With transition-state theory on r2SCAN+rVV10, we obtain for the reaction Se-Se + CH3OH → Se-OCH3 + H-Se of one molecule with one Se-Se bond in GeSe2 glass (representative 2.35 Å Se–Se bond, attacked Se with 1 Se + 1 Ge neighbours, leaving Se with 1 Se + 1 Ge at 100° to the bond) (remark: not checked against measurements; a learned potential made the glass; may be several orders of magnitude too high; the highest of 2 saddles; no tunnelling or back reaction) a log10(k/s⁻¹) at 25 °C, with the molecule already next to the bond of -27.7 and a common logarithm of the rate per bond in s⁻¹ at sorption equilibrium with 1 bar of gas at 25 °C of -28.7.
With r2SCAN+rVV10 + harmonic transition-state theory on rescaled rev-vdW-DF2 geometries and vibrations, we obtain for O penetration into W(100) (1.2 O/nm², most stable site at depth ≤ 2.15 Å → most stable site at 2.15–4.3 Å depth) (remark: the same calculation in rev-vdW-DF2 missed its lab check) a log10 k (k in s⁻¹) at 200 °C of 7.0, a log10 k (k in s⁻¹) at 300 °C of 7.9 and a log10 k (k in s⁻¹) at 400 °C of 8.6.
Calculations on outward hopping of F at the Si termination of TaSi2(10-12) (subsurface (up to 2.15 Å deep) → surface, most stable site of each, for the weakest-bound F at 9.8 atoms/nm² (10/cell), others still adsorbed) with r2SCAN+rVV10 + harmonic transition-state theory on rescaled rev-vdW-DF2 geometries and vibrations (remark: not checked against measurements; the layer reconstructs the surface, and other reconstructions may be lower; metastable, as a structure with a displaced host atom lies over 1 eV lower; the saddle leads to a state with another adatom moved) yield a log10 k (k in s⁻¹) at 200 °C of 11.4, a log10 k (k in s⁻¹) at 300 °C of 11.7 and a log10 k (k in s⁻¹) at 400 °C of 11.9.
Calculations on outward C migration at ferromagnetic Co(0001) (2.1 C/nm², most stable site at 2.15–4.3 Å depth → most stable site at depth ≤ 2.15 Å) with BEEF-vdW + harmonic transition-state theory on rescaled rev-vdW-DF2 geometries and vibrations (remark: the same calculation in rev-vdW-DF2 missed its lab check; a lower route may have been missed) yield a log10 k (k in s⁻¹) at 200 °C of -5.7, a log10 k (k in s⁻¹) at 300 °C of -2.4 and a log10 k (k in s⁻¹) at 400 °C of -0.1.
Calculations on inward diffusion of O at the Co/Si-terminated CoSi(100) surface (the most weakly bound atom of an adsorbed layer of 5.1 O atoms/nm² (4 per cell), with the others left on the surface, from its most stable site on the surface to that up to 2.15 Å deep) with BEEF-vdW + harmonic transition-state theory on rescaled rev-vdW-DF2 geometries and vibrations (remark: not checked against measurements; rough, as the saddle is mainly a motion of other atoms; the saddle leads to a state with another adatom moved) yield a log10 k (k in s⁻¹) at 200 °C of -7.2, a log10 k (k in s⁻¹) at 300 °C of -3.7 and a log10 k (k in s⁻¹) at 400 °C of -1.3.
Calculations on the reaction Se-Se + HF → Se-F + H-Se of one molecule with one Se-Se bond in As2Se3 glass (one 2.35 Å site chosen for a low transition-state energy, attacked Se having 1 Se and 1 As nearest neighbours, leaving Se having 1 Se and 1 As, at an angle of 92° to the bond) with transition-state theory on r2SCAN+rVV10 (remark: not checked against measurements; a learned potential made the glass; other bonds change too; may be several orders of magnitude too high; the highest of 2 saddles; the attacked bond doesn't fully break; a higher saddle may lie on the way; no tunnelling or back reaction) yield a log10(k/s⁻¹) at 25 °C, with the molecule already next to the bond of -18.8 and a common logarithm of the rate per bond in s⁻¹ at sorption equilibrium with 1 bar of gas at 25 °C of -18.9.
With BEEF-vdW + harmonic transition-state theory on rescaled rev-vdW-DF2 geometries and vibrations, we obtain for H out-diffusion at the Al/Ru-terminated RuAl(110) surface (from the preferred subsurface site in the top 2.15 Å to the preferred adsorption site, at 1.3 H atoms per nm², without tunneling) (remark: not checked against measurements; almost no barrier, so only a formal rate) a log10 k (k in s⁻¹) at 200 °C of 13.0, a log10 k (k in s⁻¹) at 300 °C of 13.1 and a log10 k (k in s⁻¹) at 400 °C of 13.1.
With transition-state theory on r2SCAN+rVV10, we obtain for the reaction Si-N + CH3OH → Si-OCH3 + H-N of one molecule with one Si-N bond in amorphous SiBCN with 8% H (modelled as Si28B24N54C8H10) (at one 1.77 Å bond picked for a low transition state, with the attacked Si bonded to 3 N and 1 C, and the leaving N to 1 H, 1 B and 1 Si at angles of 108° and 146° to the bond) (remark: not checked against measurements; the glass is a bond-switching model; other bonds change too; this glass's gap and easiest reactions may be those of defects; may be several orders of magnitude too high; no tunnelling or back reaction) a log10(k/s⁻¹) at 25 °C, with the molecule already next to the bond of 10.6 and a common logarithm of the rate per bond in s⁻¹ at sorption equilibrium with 1 bar of gas at 25 °C of 5.6.
With transition-state theory on r2SCAN+rVV10, we obtain for the reaction Si-Si + HBr → Si-Br + H-Si of one molecule with one Si-Si bond in hydrogenated amorphous silicon carbide (SiC:H) with 42% H (modelled as Si40C44H60) (at one 2.39 Å bond picked for a low transition state, for a low product and as typical, with the attacked Si bonded to 2 C and 2 Si, and the leaving Si to 1 H, 2 C and 1 Si at angles of 98°, 116° and 116° to the bond) (remark: not checked against measurements; the glass is a bond-switching model; may be several orders of magnitude too high; no tunnelling or back reaction) a log10(k/s⁻¹) at 25 °C, with the molecule already next to the bond of -0.4 and a common logarithm of the rate per bond in s⁻¹ at sorption equilibrium with 1 bar of gas at 25 °C of -15.6.
With transition-state theory on r2SCAN+rVV10, we obtain for the reaction Si-H + CH3OH → Si-OCH3 + H2 of one molecule with one Si-H bond in amorphous hydrogenated silicon with 10 at.% hydrogen content (simulated as H12Si108) (single 1.5 Å Si–H bond, a low-TS choice, attacked Si with r(Si–H) = 1.50 Å and r(Si–Si) = 2.32, 2.36, 2.37 Å, leaving H linked to 1 Si) (remark: not checked against measurements; a learned potential made the glass; other bonds change too; may be several orders of magnitude too high; includes the molecule's move from another atom, where it may react more easily; no tunnelling or back reaction) a log10(k/s⁻¹) at 25 °C, with the molecule already next to the bond of -10.8.
With rev-vdW-DF2 + harmonic transition-state theory, we obtain for inward hopping of H atoms at the stepped (211) facet of Rh (surface-to-subsurface absorption (depth ≤2.15 Å) of the weakest-bound H from a 15.5 nm⁻² layer (11 per cell), most stable site to most stable site, other adatoms kept on the surface, no tunneling correction) (remark: not checked against measurements) a log10 k (k in s⁻¹) at 200 °C of 4.8, a log10 k (k in s⁻¹) at 300 °C of 6.3 and a log10 k (k in s⁻¹) at 400 °C of 7.3.
With RPBE + harmonic transition-state theory on rescaled rev-vdW-DF2 geometries and vibrations, we obtain for inward hopping of B atoms at the stepped (211) facet of Ir (starting at the energetically preferred surface site and ending at the preferred site in the first 2.15 Å below the surface, 1.4 B atoms/nm²) (remark: not checked against measurements; the saddle leads to a state with a displaced host atom) a log10 k (k in s⁻¹) at 200 °C of -4.2, a log10 k (k in s⁻¹) at 300 °C of -1.2 and a log10 k (k in s⁻¹) at 400 °C of 0.9.